Computed values

optB88-vdW//rev-vdW-DF2 gives the reaction cyclo[C(CH)CCHCHCH]* → cyclo[CCCHCHCH]* + CH* on Si-terminated ZrSi2(021) (axes c < a < b) (remark: the same calculation in rev-vdW-DF2 missed its lab check; a much lower path may exist) an activation energy (Ea) relative to the adsorbed reactant state of 2.02 eV.